DFT results

- amorphous InGaZnO4, In atom (bonded to 6 O; 2.49 Å from the defect) at interstitial H (charge -1; as H on metal; nearest metals Ga at 1.6 Å, In at 2.5 Å, In at 2.8 Å, In at 3.1 Å and Ga at 3.2 Å): r2SCAN meta-GGA (remark: not checked against measurements; a learned potential made the glass; usually not the lowest form at this charge; without the cell's charged background, about 0.2 eV higher per unit of positive charge; with the core hole its sign may differ) initial-state In 1s binding-energy shift (relative to its element's mean in the defect-free film) 0.29 eV, initial-state In 1s binding-energy shift (relative to the same atom without the defect) -0.11 eV